DFT results

Compound	System	Method	Remark	Activation barrier from the adsorbed reactant [eV]
reaction cyclo[C(CH3)CH2CH2CHCH]* → MeCpH* + H* on Ir(111)	MeCpH: 1-methylcyclopentadiene	r²SCAN+rVV10//rev-vdW-DF2	the same calculation in rev-vdW-DF2 missed its lab check	0.22